LDA (VWN) gives TiZrS<sub>2</sub>Se<sub>2</sub> (P3m1) a calculated E<sub>LUMO</sub> − E<sub>HOMO</sub> of 0.000 eV.

HSEsol gives the (101) surface of InTe (I4/mcm) (5.4 Å film) an electron affinity of 4.02 eV.

PBEsol predicts that a neutral cadmium monovacancy (site 2 of 2) in Zn<sub>2</sub>Cd<sub>2</sub>S<sub>3</sub>Se (P3m1) (32-atom cell, from the pure elements) has a formation energy E<sub>f</sub> of 3.62 eV.

PBEsol predicts that the (110) surface plane of NiPtFe<sub>2</sub> (Pmmm) (4.2 Å film) has a magnetic moment of 1.83 μB/atom.